r2SCAN on r2SCAN+rVV10 geometries predicts that a surface Mo atom (bonded to 10 Mo, and to 3 C of the adsorbate; 0.1 Å above the adsorbate-free surface's top heavy atom) beside the adsorbed product of the step RuCp2 → Ru(C5H5)* + C5H5* on clean Mo(110) (coverage 0.89 per nm²) (remark: the product may have lower forms) has a ground-state partial charge on Mo from Bader analysis of 0.27 e and a Bader charge on core-ionised Mo, counting the hole's positive charge of -0.18 e.
DFT (r2SCAN) gives a free-standing 0.72 nm thick (110) film of ScAl3 (space group Pm-3m) (5 atomic layers, both faces Al-terminated, with 4.2 O atoms/nm² adsorbed in an ordered layer on the top face, 300 K, current along [001]) (remark: not checked against measurements) a width-normalised Sharvin conductance GSh/W of 3.14 G₀/nm, an area-normalized ballistic conductance of 0.336 ×10¹⁵ S/m², a ratio of ballistic conductance per cross-sectional area to that of the bulk of 0.579, a fraction of bulk conductivity at the same constant scattering time of 0.385 and a ballistic conductance normalised by that of the bare film for the same transport direction of 0.425.